First-principles data

* (100) Fe₂Ni₅ surface (space group C2/c), 10.9-Å-thick slab: DFT (PBEsol) density of states N(E) averaged over approximately EF ± 0.2 eV 1.116 states/eV per atom, spin polarisation of the electronic states near the Fermi level -62.26 %, largest atomic spin magnetic moment 2.734 μB
* (100) O₄TaW surface (space group Pmn2₁), 8.3-Å-thick slab: DFT-LDA (remark: doubtful: it includes the strain energy of another functional's geometry) E_surf 1.9 J m-2
* B₄HfNb₂ (space group Immm), carbon substituting for boron (C_B) (9-fold site), 1 out of 20: DFT (PBEsol) density of states N(E) averaged over approximately EF ± 0.4 eV 0.200 states/eV per atom
* (100) Ag₂RhZn₅ surface (space group I4/mmm), 7.8-Å-thick slab: HSE06 hybrid DFT (remark: doubtful: it includes the strain energy of another functional's geometry) E_surf 1.1 J m-2